hafnium selenide HfSe3 in P2_1/m, point defect Si_{Se} (site 1 of 3), doped with 2.78% silicon
functional: rVV10
density of states within about 0.4 eV of the Fermi level: 0.196 states/eV per atom

cubic perovskite BaMoO3 in Pm-3m
functional: r2SCAN+SOC
density of states within about 0.4 eV of the Fermi level: 0.385 states/eV per atom

ordered Sn0.5Si1.5GeC in Pm
functional: HSEsol
density of states within about 0.4 eV of the Fermi level: 0.042 states/eV per atom

intermetallic Sc5Pd2Au in I4/mcm, neutral point defect Sc_{Au}, 32 atoms per supercell
functional: vdW-DF-C09
density of states within about 0.4 eV of the Fermi level: 1.148 states/eV per atom

intermetallic Fe4Pt4Ni5 in P-1, point defect Ga_{Ni} (next to 4 Fe and 8 Ni), 1-in-10 replacement
functional: r²SCAN
density of states within about 0.4 eV of the Fermi level: 0.679 states/eV per atom
spin polarisation near the Fermi level: -58.18 %
net spin moment of the cell: 33.26 μB
largest spin moment on one atom: 3.197 μB

niobium molybdenum aluminum carbide Nb3MoAl2C2 in P3m1
functional: GGA-PBEsol
density of states within about 0.4 eV of the Fermi level: 0.388 states/eV per atom

NbPd2 in Immm, In substituting for Nb, 1 in 9
functional: r²SCAN
density of states within about 0.4 eV of the Fermi level: 0.632 states/eV per atom

YFe4P12 in Im-3
functional: BEEF-vdW
density of states within about 0.4 eV of the Fermi level: 0.549 states/eV per atom

lanthanum copper bismuth oxide La3Cu2BiO8 in P4mm, point defect Co_{Cu} (site 1 of 2), 1-in-4 replacement
functional: r²SCAN
density of states within about 0.4 eV of the Fermi level: 0.125 states/eV per atom
largest spin moment on one atom: 2.455 μB

V5B2Ge in I4/mcm, neutral point defect B_{i}, 32 atoms per supercell
functional: HSE
density of states within about 0.4 eV of the Fermi level: 0.279 states/eV per atom

intermetallic Ni4Cu3Al7 in Amm2, point defect Ge_{Al} (site 2 of 7), doped with 14.3% germanium
functional: GGA-PBEsol
density of states within about 0.4 eV of the Fermi level: 0.302 states/eV per atom

CaNb2Ir2 in I4/mmm, Mn substituting for Ir, 1 in 10
functional: GGA-PBEsol
density of states within about 0.4 eV of the Fermi level: 0.519 states/eV per atom